crystal, method, nickel-carbon distance in the activated complex (bond being broken) [angstrom], "abs(ν_imag) at the TS, rigid slab [cm⁻¹]", transition-state net Bader charge of the adsorbate [e], "ZPE correction to E_a,fwd [eV]"
surface reaction Ni(CO)2(a) → Ni(CO)(a) + CO(a) on NiSi(010) terminated by both Ni and Si atoms (cell with b < a < c), rev-vdW-DF2, 2.40, 50, -0.39, -0.01